Computed values

A Zn atom (bonded to 4 O; 3.97 Å from the defect) at an O vacancy holding one H (charge +1; as H on metal; the missing O was bonded to 2 Ga and 1 Zn; nearest metals Zn at 1.6 Å, Ga at 1.7 Å, Ga at 3.1 Å, Ga at 3.1 Å and Ga at 3.3 Å) in a-In–Ga–Zn–O with cation ratio In:Ga:Zn = 1:4:1 was studied in HSE06 on r²SCAN geometries (remark: such values missed their lab check; a learned potential made the glass), where its electric quadrupole interaction constant C_Q(⁶⁷Zn) equals 23.1 MHz.

A Zn atom (bonded to 4 O; to 5 O without the defect; 2.47 Å from the defect) at an O vacancy holding two H (charge +2; as one H on metal and a hydroxyl; the missing O was bonded to 1 In and 2 Zn; nearest metals Zn at 1.7 Å, In at 2.1 Å, Zn at 2.5 Å, In at 3.4 Å and In at 3.5 Å) in amorphous In-Zn oxide (In:Zn = 2:1) was studied in HSE06 on r²SCAN geometries (remark: such values missed their lab check; a learned potential made the glass; the sign means little, as η is near 1), where its electric quadrupole interaction constant C_Q(⁶⁷Zn) equals -27.2 MHz.

A Zn atom (bonded to 5 O; to 4 O without the defect; 2.31 Å from the defect) at interstitial H (charge -1; as a hydroxyl; nearest metals Zn at 2.3 Å, Zn at 2.3 Å, Ga at 2.4 Å, Zn at 2.4 Å and Zn at 2.6 Å) in non-crystalline Ga-Zn oxide of metal composition Ga:Zn = 1:5 was studied in LAK on r²SCAN geometries (remark: such values missed their lab check; a learned potential made the glass; it may ionize in a larger cell; metals trap two of the electrons, and in HSE06 such forms are almost never as stable as charge +1), where its electric quadrupole interaction constant C_Q(⁶⁷Zn) equals -20.7 MHz.

Within LAK on r²SCAN geometries, a Zn atom (bonded to 4 O at 1.90 to 2.09 Å) in amorphous In-Ga-Zn oxide (In:Ga:Zn = 1:1:4) (defect-free, quenched sample 5) (remark: such values missed their lab check; a learned potential made the glass) is found to have an electric quadrupole interaction constant C_Q(⁶⁷Zn) of 42.8 MHz.

Within DFT-r2SCAN, a Zn atom (bonded to 4 O; 3.82 Å from the defect) at an O vacancy holding two H (charge +2; as one H on metal and a hydroxyl; the missing O was bonded to 1 Ga and 3 Zn; nearest metals Zn at 1.7 Å, Zn at 2.0 Å, Zn at 2.9 Å, Ga at 3.0 Å and Zn at 3.1 Å) in non-crystalline Ga-Zn oxide of metal composition Ga:Zn = 1:2 (remark: such values missed their lab check; a learned potential made the glass; includes a lasting rearrangement of the glass) is found to have an electric quadrupole interaction constant C_Q(⁶⁷Zn) of 11.4 MHz and an EFG asymmetry parameter η of 0.81.

Within HSE06 on r²SCAN geometries, a Zn atom (bonded to 4 O; 3.23 Å from the defect) at an O vacancy (charge +2; the missing O was bonded to 1 In and 2 Zn; nearest metals Zn at 2.0 Å, Zn at 2.1 Å, In at 2.3 Å, Zn at 3.2 Å and In at 3.6 Å) in amorphous In-Zn oxide (In:Zn = 5:1) (remark: such values missed their lab check; a learned potential made the glass) is found to have an electric quadrupole interaction constant C_Q(⁶⁷Zn) of 13.5 MHz.

Within HSE06 on r²SCAN geometries, a Zn atom (bonded to 4 O; 1.93 Å from the defect) at an O vacancy (charge +2; the missing O was bonded to 1 In and 3 Zn; nearest metals Zn at 1.7 Å, Zn at 1.9 Å, Zn at 2.5 Å, In at 2.7 Å and Zn at 3.3 Å) in amorphous In-Zn oxide (In:Zn = 1:5) (remark: such values missed their lab check; a learned potential made the glass; includes a lasting rearrangement of the glass) is found to have an electric quadrupole interaction constant C_Q(⁶⁷Zn) of 18.4 MHz.

Within HSE06 on r²SCAN geometries, a Zn atom (with a share of the trapped electrons; neighbours O at 1.90, 1.94 and 2.04 Å; nearest metal In at 2.53 Å; 2.26 Å from the defect) at interstitial H (charge -1; as a hydroxyl; nearest metals Zn at 2.3 Å, Zn at 2.4 Å, Zn at 2.5 Å, In at 2.5 Å and Zn at 2.8 Å) in a-In–Ga–Zn–O with cation ratio In:Ga:Zn = 5:1:6 (remark: such values missed their lab check; a learned potential made the glass; it may ionize in a larger cell; metals trap two of the electrons, and in HSE06 such forms are almost never as stable as charge +1) is found to have an electric quadrupole interaction constant C_Q(⁶⁷Zn) of 17.2 MHz and an EFG asymmetry parameter η of 0.45.

A Zn atom (bonded to 5 O; to 4 O without the defect; 3.16 Å from the defect) at interstitial H (charge -1; as a hydroxyl; nearest metals Zn at 2.5 Å, In at 2.8 Å, Zn at 2.9 Å, Zn at 3.1 Å and In at 3.1 Å) in non-crystalline In-Zn oxide of metal composition In:Zn = 1:2 was studied in DFT-r2SCAN (remark: such values missed their lab check; a learned potential made the glass; it may ionize in a larger cell; metals trap two of the electrons, and in HSE06 such forms are almost never as stable as charge +1), where its electric quadrupole interaction constant C_Q(⁶⁷Zn) equals -29.5 MHz and its EFG asymmetry parameter η equals 0.55.

Within DFT-r2SCAN, a Zn atom (bonded to 4 O; 3.75 Å from the defect) at an O vacancy holding two H (charge +2; as one H on metal and a hydroxyl; the missing O was bonded to 2 In and 2 Zn; nearest metals In at 2.1 Å, In at 2.2 Å, Zn at 2.6 Å, Zn at 3.1 Å and Zn at 3.2 Å) in a-In–Ga–Zn–O with cation ratio In:Ga:Zn = 2:1:3 (remark: such values missed their lab check; a learned potential made the glass) is found to have an electric quadrupole interaction constant C_Q(⁶⁷Zn) of -27.1 MHz and an EFG asymmetry parameter η of 0.12.

Within LAK on r²SCAN geometries, a Zn atom (bonded to 4 O; 3.42 Å from the defect) at an O vacancy holding two H (charge 0; as two H on metals; the missing O was bonded to 3 In; nearest metals In at 1.9 Å, In at 2.3 Å, In at 2.4 Å, Zn at 3.2 Å and Zn at 3.3 Å) in non-crystalline In-Zn oxide of metal composition In:Zn = 1:1 (remark: such values missed their lab check; a learned potential made the glass; includes a lasting rearrangement of the glass) is found to have an electric quadrupole interaction constant C_Q(⁶⁷Zn) of 13.9 MHz.

Within DFT-r2SCAN, a Zn atom (bonded to 4 O; 3.57 Å from the defect) at an O vacancy holding two H (charge 0; as two H on metals; the missing O was bonded to 2 Ga and 2 Zn; nearest metals Ga at 2.2 Å, Ga at 2.4 Å, Zn at 2.5 Å, Zn at 2.6 Å and Ga at 3.6 Å) in non-crystalline Ga-Zn oxide of metal composition Ga:Zn = 2:1 (remark: such values missed their lab check; a learned potential made the glass) is found to have an electric quadrupole interaction constant C_Q(⁶⁷Zn) of 29.6 MHz and an EFG asymmetry parameter η of 0.49.

A Zn atom (bonded to 4 O; 3.78 Å from the defect) at interstitial H (charge +1; as a hydroxyl; nearest metals Zn at 2.6 Å, In at 2.6 Å, Ga at 2.6 Å, In at 2.7 Å and Zn at 2.8 Å) in amorphous-phase InGaZnO4 was studied in HSE06 on r²SCAN geometries (remark: such values missed their lab check; a learned potential made the glass; includes a lasting rearrangement of the glass), where its electric quadrupole interaction constant C_Q(⁶⁷Zn) equals -18.2 MHz.

Within DFT-r2SCAN, a Zn atom (bonded to 5 O; 3.65 Å from the defect) at an O vacancy with one H 2.8 Å away (charge -1; as H on metal; the missing O was bonded to 2 In, 1 Ga and 1 Zn; the metals nearest to the vacant site are In at 1.5 Å, In at 2.1 Å, Zn at 2.2 Å, Ga at 2.2 Å and Ga at 3.4 Å) in a-In–Ga–Zn–O with cation ratio In:Ga:Zn = 3:1:2 (remark: such values missed their lab check; a learned potential made the glass; metals trap two of the electrons, and in HSE06 such forms are almost never as stable as charge +1) is found to have an electric quadrupole interaction constant C_Q(⁶⁷Zn) of -26.3 MHz and an EFG asymmetry parameter η of 0.56.

A Zn atom (bonded to 4 O; to 5 O without the defect; 2.26 Å from the defect) at an O vacancy (charge 0; the missing O was bonded to 2 Ga and 1 Zn; nearest metals Ga at 1.5 Å, Ga at 1.6 Å, Zn at 2.3 Å, Zn at 3.3 Å and Ga at 3.6 Å) in non-crystalline Ga-Zn oxide of metal composition Ga:Zn = 1:1 was studied in DFT-r2SCAN (remark: such values missed their lab check; a learned potential made the glass), where its electric quadrupole interaction constant C_Q(⁶⁷Zn) equals 22.1 MHz and its EFG asymmetry parameter η equals 0.65.

Within r²SCAN with semicore states, a Zn atom (bonded to 5 O at 2.03 to 2.12 Å) in non-crystalline In-Zn oxide of metal composition In:Zn = 1:3 (quenched, defect-free, sample ID 5) (remark: such values missed their lab check; a learned potential made the glass) is found to have an electric quadrupole interaction constant C_Q(⁶⁷Zn) of 19.6 MHz.

Within LAK on r²SCAN geometries, a Zn atom (bonded to 4 O; 2.67 Å from the defect) at an O vacancy holding two H (charge +2; as one H on metal and a hydroxyl; the missing O was bonded to 2 In and 1 Zn; nearest metals In at 1.8 Å, Zn at 2.5 Å, Zn at 2.7 Å, In at 2.8 Å and Zn at 3.2 Å) in a-In–Ga–Zn–O with cation ratio In:Ga:Zn = 2:1:2 (remark: such values missed their lab check; a learned potential made the glass; the structure isn't a minimum in HSE06; includes a lasting rearrangement of the glass) is found to have an electric quadrupole interaction constant C_Q(⁶⁷Zn) of -18.7 MHz.

Within HSE06 on r²SCAN geometries, a Zn atom (bonded to 4 O; 2.62 Å from the defect) at interstitial H (charge -1; as H on metal; nearest metals Zn at 1.7 Å, In at 1.9 Å, Zn at 2.6 Å, In at 3.2 Å and In at 3.3 Å) in a-In–Ga–Zn–O with cation ratio In:Ga:Zn = 5:1:3 (remark: such values missed their lab check; a learned potential made the glass; usually not the lowest form at this charge; includes a lasting rearrangement of the glass) is found to have an electric quadrupole interaction constant C_Q(⁶⁷Zn) of -14.6 MHz.

A Zn atom (bonded to 4 O; 2.36 Å from the defect) at interstitial H (charge +1; as a hydroxyl; nearest metals Ga at 2.3 Å, Zn at 2.4 Å, Zn at 2.4 Å, Ga at 2.7 Å and Zn at 2.7 Å) in a-In–Ga–Zn–O with cation ratio In:Ga:Zn = 1:3:2 was studied in LAK on r²SCAN geometries (remark: such values missed their lab check; a learned potential made the glass), where its electric quadrupole interaction constant C_Q(⁶⁷Zn) equals 21.4 MHz.

A Zn atom (bonded to 4 O at 1.97 to 2.03 Å) in a-In–Ga–Zn–O with cation ratio In:Ga:Zn = 2:1:1 (quenched, defect-free, sample ID 8) was studied in r²SCAN with semicore states (remark: such values missed their lab check; a learned potential made the glass), where its electric quadrupole interaction constant C_Q(⁶⁷Zn) equals 24.7 MHz.

A Zn atom (bonded to 4 O; 2.47 Å from the defect) at an O vacancy (charge +2; the missing O was bonded to 1 Ga and 2 Zn; nearest metals Zn at 1.8 Å, Ga at 2.4 Å, Zn at 2.5 Å, Zn at 2.7 Å and Ga at 2.8 Å) in amorphous In-Ga-Zn oxide (In:Ga:Zn = 1:3:6) was studied in LAK on r²SCAN geometries (remark: such values missed their lab check; a learned potential made the glass; includes a lasting rearrangement of the glass), where its electric quadrupole interaction constant C_Q(⁶⁷Zn) equals -30.5 MHz.

Within DFT-r2SCAN, a Zn atom (bonded to 5 O; 3.71 Å from the defect) at an O vacancy (charge +2; the missing O was bonded to 3 In and 1 Ga; nearest metals Ga at 2.0 Å, In at 2.3 Å, In at 2.4 Å, In at 2.9 Å and In at 3.5 Å) in a-In–Ga–Zn–O with cation ratio In:Ga:Zn = 10:1:1 (remark: such values missed their lab check; a learned potential made the glass; includes a lasting rearrangement of the glass) is found to have an electric quadrupole interaction constant C_Q(⁶⁷Zn) of 13.8 MHz and an EFG asymmetry parameter η of 0.19.